TASK run on CrAu2Ni (I-4m2), on the lattice of CrPt2Ni finished: density of states within about 0.4 eV of the Fermi level = 0.727 states/eV per atom, largest spin moment on one atom = 3.739 μB
GAM run on rhombohedral KBa2O6I (R-3) finished: formation energy = -1.58 eV per atom
DFT (PBEsol) run on hanawaltite (Hg7O3Cl2), biaxially strained by +2% in the (001) plane, cell otherwise fixed finished: energy relative to the unstrained cell = 5.771 meV/atom, mean in-plane stress, positive in tension = 1.976 GPa
HSE12+SOC run on rhombohedral Pb3CdTe4 (R-3m), biaxially strained by +2.4% in the (0001) plane, cell otherwise fixed finished: theoretical band gap = 0.64 eV